Pca2₁ HfO2 with 3.12% Nb on cation sites and 1.56% N on anion sites, stress-free cell, one SQS of composition Hf31NbO63N, uniform +P to -P reversal, polar ↔ spacer layers by DFT (LDA) (remark: not checked against measurements; another path to the same state is lower) => ferroelectric switching barrier 130.7 meV per formula unit
N-incorporated SiO2 on Si(001), regular Si-Si bond with added F (charge -1; 1.2 Å into the Si from the interface; nearest its centre are F at 0.5 Å, Si at 2.1 Å and O at 2.5 Å) in a stack by PBEsol on HSE06 geometries (remark: atoms' shifts narrowly missed their lab check; one small model of the interface; atoms move off their sites) => defect-induced N 1s core-level binding-energy shift without final-state effects, for an individual atom 3.1 Å from the defect centre -0.40 eV, initial-state Si 2p BE shift due to the defect for the atom with the lower of 2 distinct values 3.2 Å from its center -0.40 eV, initial-state Si 2p BE shift due to the defect for the atom with the higher of 2 distinct values 3.2 Å from its center -0.23 eV, defect-induced ΔEB(Si 2p) (initial state, averaged over 2 atoms 3.3 Å from the defect center) -0.36 eV, defect-induced ΔEB(Si 2p) (initial state, averaged over 2 atoms 3.4 Å from the defect center) -0.20 eV, defect-induced Si 2p core-level binding-energy shift without final-state effects, for an individual atom 4.4 Å from the defect centre -0.35 eV
antipolar orthorhombic Hf0.5Zr0.5O2 (space group Pbca) in which lanthanum and scandium substitute for 6.25% and 6.25% of the cations, respectively, and 3.12% of the oxygen sites are left empty to compensate, stress-free, Hf14Zr14La2Sc2O62 SQS supercell, one configuration by HSE06 on r²SCAN+rVV10 geometries (remark: not checked against measurements; the polar phase is strongly distorted) => highest occupied electronic level measured from that of the polar Pca2_1 structure, with energies lined up at the anions 0.02 eV, anion-aligned conduction band edge, with the polar Pca21 phase's conduction band edge as zero -0.20 eV
amorphous InGaZnO4 generated with a cooling rate of 3 K/ps, O atom (bonded to 3 In; 3.98 Å from the defect) at interstitial H (charge +1; as a hydroxyl; nearest metals Ga at 2.3 Å, Ga at 2.7 Å, In at 2.8 Å, Zn at 2.9 Å and In at 3.0 Å) by LAK on r²SCAN geometries (remark: such values missed their lab check; a learned potential made the glass; includes a lasting rearrangement of the glass) => ¹⁷O quadrupole coupling C_Q (eQV_zz/h) 4.37 MHz
free-standing (001) slab of tetragonal (P42/nmc) Hf0.5Zr0.5O2 with 6 cation layers, orientation given for a 3.6 Å × 3.6 Å × 5.2 Å cell, alternating hafnium and zirconium planes, biaxial strain ε = -1.5%, bare surfaces by r²SCAN+rVV10 (remark: the same calculation in HSE06 missed its lab check; the k-mesh can miss a band edge) => ionization energy (IE) from the bulk VBM to the mean vacuum level of the two faces 8.22 eV
Al5Mo (R-3c), 0.2 at.% excess Al by r²SCAN + dilute-defect thermodynamics (remark: this method missed its lab check on diffusion in compounds; uses lower magnetic states in which it wasn't relaxed) => Ea = E_f + Em for diffusion in the ab plane mediated by Al antisite-vacancy pairs at 300 °C, effective value 4.25 eV
GaMe3 adsorbed on Ge(100)-(2×1), with one OH and one H on each dimer, and every OH on the same side of the row, not dissociated, surface concentration 0.78E14 cm-2 by rev-vdW-DF2//r²SCAN+rVV10 (remark: not checked against measurements; at best metastable, as a reacted form is lower in r2SCAN+rVV10) => adsorption energy, defined as E(adsorbate/surface) − E(surface) − E(free adsorbate) -0.89 eV
a-Ga-Zn-O (Ga:Zn = 1:2) containing an O_i defect, q = -1, d(O–Zn) = 1.87, 2.01, 2.05 Å by DFT (r2SCAN) (remark: a learned potential made the glass) => net atomic charge of that O from Bader analysis -0.88 e
gaseous W(NMe2), name: (dimethylamido)tungsten by r²SCAN-D4//ωB97X-D3(BJ) => Eel(S = 5/2) − Eel(S = 3/2) 0.04 eV
Ru2Al3 intermetallic (I4/mmm), randomly distributed Al vacancies, 5% of Al sites, equivalent to 3.0 per 100 total lattice sites by r²SCAN on PBEsol geometries => N(EF) 0.36 states/(eV atom)
COH* → CO* + H* on Ru(10-15) by rev-vdW-DF2 (remark: not checked against measurements) => ΔE of reaction with adsorbates at infinite separation -1.00 eV
gas-phase reaction AsH2(NHtBu) → AsH2 + NHtBu by CCSD(T)//PBE0-D3(BJ) (remark: not checked against measurements) => enthalpy of bond dissociation at 298 K 248.0 kJ/mol
MgAg2In intermetallic (Fm-3m), DFT-r2SCAN optimised crystal structure by hybrid DFT (HSE06) (remark: the lattice has imaginary phonons at 295 K in one or more functionals) => areal ballistic conductance for transport normal to the (001) plane 0.612 ×10¹⁵ S/m², areal ballistic conductance for transport normal to the (110) plane 0.606 ×10¹⁵ S/m², areal ballistic conductance for transport normal to the (111) plane 0.632 ×10¹⁵ S/m²
amorphous indium gallium zinc oxide with an atomic ratio of In:Ga:Zn = 2:1:2, O atom (bonded to 1 In and 2 Ga; 1.79 Å from the defect) at interstitial H (charge +1; as a hydroxyl; nearest metals Ga at 2.3 Å, Zn at 2.5 Å, In at 2.5 Å, Ga at 2.6 Å and Zn at 2.9 Å) by DFT (r2SCAN) (remark: not checked against measurements; a learned potential made the glass; without the cell's charged background, about 0.2 eV higher per unit of positive charge; with the core hole its sign may differ) => ΔEB(O 1s, initial state) with respect to the pristine-film O average 0.31 eV, initial-state oxygen 1s core-electron binding energy minus that of the same atom without the defect 0.15 eV
clean (110) surface of molybdenum, reaction HfCp2Cl2 → Hf(C5H5)2Cl* + Cl* (HfCp2Cl2 = dichlorobis(cyclopentadienyl)hafnium), cell footprint 1.12 nm², gas pressure set to 10 Pa by transition-state theory on rev-vdW-DF2//r²SCAN+rVV10 (remark: this method missed its lab check on sticking probabilities; an upper limit; no saddle was found; with estimated vibrations) => log10 of the reaction probability per surface collision at 250 °C 0.0
w-AlN:La with La at 16.7% of cation sites, (0001) film, -3% biaxial strain, one Al40La8N48 SQS by r²SCAN+rVV10 => average Born effective charge of Al perpendicular to the c axis 2.59 e, mean Z*∥(Al), parallel to c 2.72 e, average Born effective charge of La perpendicular to the c axis 3.84 e, mean Z*∥(La), parallel to c 4.07 e, average Born effective charge of N perpendicular to the c axis -2.80 e, mean Z*∥(N), parallel to c -2.95 e
amorphous Al2O3 on amorphous InGaZnO4, In atom (bonded to 5 O at 2.00 to 2.43 Å; 2.1 Å from the defect's centre; 1.1 Å into the amorphous InGaZnO4 from the interface) at an O vacancy (charge +2; 0.4 Å into the amorphous Al2O3 from the interface) in a stack by hybrid DFT (HSE06) (remark: one small model of the interface; includes a wider rearrangement of the stack; atoms move off their sites) => indium partial atomic charge (IAO scheme, ground state) 1.28 e
electron-attachment-induced cleavage of vapor-phase IrOI into neutral IrO and the atomic iodine anion by B2GP-PLYP-D3(BJ)//ωB97X-D3(BJ) (remark: not checked against measurements; a ground state's spin is unsure) => thermochemical reaction threshold ΔE(0 K) -0.02 eV
O interstitial in amorphous In-Ga-Zn-O (In:Ga:Zn = 1:4:1), at a site where it rests at charge 0 as a peroxide ion, with O bonded to Zn at 1.96 Å, Ga at 2.08 Å, and O bonded to Ga at 1.88 Å, Zn at 2.08 Å by HSE06 (relaxed in HSE06) (remark: a learned potential made the glass; not checked against measurements, and a related check on crystals missed; one site in one model) => effective correlation energy U_eff -0.55 eV
perovskite SrTiO3 with 3 Zr for Ti in 8 formula units, one quasi-random cell, stress-free by DFT-PBEsol (remark: not checked against measurements) => relative energy ΔE referenced to 0.625 perovskite SrTiO3 and 0.375 perovskite SrZrO3 72.2 meV per formula unit
pristine iridium (111) substrate, Hf atom (bonded to 3 N and 5 C) of intact adsorbed HfCp(NMe2)3, surface coverage 0.98 nm⁻² by r²SCAN ΔSCF on r²SCAN+rVV10 geometries (remark: its lab check passed, but had no case like this; its calibration, in a metal, may not carry over; less sure for a transition metal in a compound) => Hf 4f7/2 binding energy (referenced to the Fermi level, calibrated to one measured line) 15.99 eV
V_O near the Si4O5N2/Si(001) interface, d = 1.3 Å from interface 2 into a-Si4O5N2, local coordination 2 × Si by hybrid DFT (HSE06) (remark: one site in one model; this method missed its lab check) => effective Hubbard correlation energy U of the defect at charge +1 -1.63 eV
one Cu atom on free-standing monolayer 1H-MoS2 with one S vacancy in the upper face, at 6% biaxial tension, at the transition state for passing through by r²SCAN+rVV10 => structural deformation energy of the sheet 1.58 eV
surface step CuCl* + H* → Cu* + HCl* on a Cu(111) surface by harmonic transition-state theory on r²SCAN+rVV10//rev-vdW-DF2 (remark: the same calculation in rev-vdW-DF2 missed its lab check on barriers; only an estimate, as no saddle converged) => log10 of the forward rate constant in site⁻¹ s⁻¹ at 200 °C and unit coverages -1.8, log10 of the forward rate constant in site⁻¹ s⁻¹ at 300 °C and unit coverages 1.1, log10 of the forward rate constant in site⁻¹ s⁻¹ at 400 °C and unit coverages 3.2, log10 of the backward rate constant in site⁻¹ s⁻¹ at 300 °C and unit coverages 12.8